First-principles data

| Formula | Space group | Case | Theory | Result |
|---|---|---|---|---|
| Mn6Si5 | Ibam | - | r2SCAN with spin–orbit coupling | magnetic polarization J (spin only) 1.29 T |
| Cu2PdAlSe4 | I-42m | - | r2SCAN | shortest Cu–Se bond length 2.38 Å; shortest Al–Se bond length 2.40 Å; shortest Pd–Se bond length 2.48 Å |
| TiNiAl2 | P4/mmm | - | r2SCAN | resistivity × MFP, worst axis 13.7 ×10⁻¹⁶ Ω m² |
| Y10C3Bi4 | I4/mmm | - | r2SCAN+rVV10 | occupied Bi 6p band center relative to the Fermi level -3.43 eV |
| NaCu2AcF8 | I422 | - | r2SCAN+U | average volume per atom 14 Å³/atom |
| BaAlSiH | P3m1 | - | r2SCAN shifted to the HSE06 gap | refractive index for 589 nm light polarised normal to the c axis 4.44; refractive index nc at 589 nm 3.71 |
| BaPt2Cd4 | P4_2/mnm | - | r2SCAN | position of the reflectivity dip 490 nm; R_min at the reflectivity dip 49 % |
| KEuAsO4 | P2_1/m | - | r2SCAN | net spin moment 1.0 μB/atom |
| Au13Ga2 | P-1 | - | r2SCAN | calculated Eg (with SOC) 0.00 eV |
| C5H6ClN3 | P21/c | - | r2SCAN+rVV10 shifted to the HSE06 gap | direct absorption edge (α = 1 μm⁻¹) 4.23 eV; calculated absorption onset energy minus bandgap 0.01 eV; direct absorption edge (α = 10 μm⁻¹) 4.28 eV; optical absorption coefficient for vertical transitions at a wavelength of 589 nm 0.00 per μm; photovoltaic efficiency limit of a 0.5 μm film from direct optical transitions 0.0 % |
| Lu6IrO12 | R-3 | - | r2SCAN | density of states effective mass for electrons 10 m0; effective density of states for electrons at T = 300 K 8.5e+20 cm^-3; E(next same-spin CB) − E(lowest CB) 0.00 eV; effective hole mass 6.2 m0; mdh* 6.0 m0; effective valence band density of states (300 K) 3.7e+20 cm^-3 |
| Fr2InGaCl6 | Fm-3m | - | r2SCAN+rVV10 | ⟨q_Bader⟩(Fr) 0.89 e; ⟨q_Bader⟩(In) 1.70 e; ⟨q_Bader⟩(Ga) 0.81 e; ⟨q_Bader⟩(Cl) -0.72 e |
| Ti6RuSn2 | P-62m | 99Ru Mössbauer spectroscopy | r2SCAN | isomer shift at Ru nuclei with respect to a metallic Ru absorber 0.30 mm/s; ruthenium nuclear quadrupole coupling e²Qq 1.11 mm/s; Vzz(Ru) 14.4 ×10²¹ V/m²; EFG asymmetry parameter η at the Ru site 0.00 |
| SrCuTeF | P4/nmm | - | r2SCAN | effective mass of electrons 0.35 m0 |
| La4Ni3Zn | Pmm2 | - | r2SCAN | resistivity × MFP, worst axis 26.3 ×10⁻¹⁶ Ω m² |
| CsRbSnS3 | C2/m | - | r2SCAN+rVV10 | bulk modulus K 18 GPa |